r2SCAN gives BaWN3 (P21/c, No. 14) a formation energy of -0.79 eV atom⁻¹.
r2SCAN gives Ca3MoO6 (R-3, No. 148) a formation energy of -2.94 eV atom⁻¹.
r2SCAN+rVV10 gives ordered ZnSe0.2S0.8 (R3m, No. 160) a formation energy of -0.94 eV atom⁻¹.
HSE06 predicts that MgCd2S3 (Cmc21) has a formation energy of -1.04 eV atom⁻¹.